Computed values

compound  symmetry  theory  magnetic moment [μB per atom]
Ce2 I1 La1 O4  P4/mmm  r2SCAN+U  0.25
Ag2 As1 Mg2 O6  C2/m  r2SCAN  0.08
Fe3 Ga1 N1  R-3m  r2SCAN  0.00
B4 Mo1 U1  Pbam  r2SCAN  0.00
AgPd2O3  P-3m1  r2SCAN  0.00
Br18 C1 Cs2 Y7  R-3  r2SCAN+rVV10  0.04
Co1 Ga2 La1 Ru1  I-4m2  r2SCAN  0.01
K3Ba2NpS6  C2/m  r2SCAN+rVV10  0.00
Cr1 F6 Mg2  P42/mnm  r2SCAN+U  0.44
CsNpSbO6  Imma  r2SCAN+U  0.00
Fe1 La2 O6 Sn1  R-3  r2SCAN+U  0.00
Co1 Ga3 Lu2  P-3m1  r2SCAN  0.00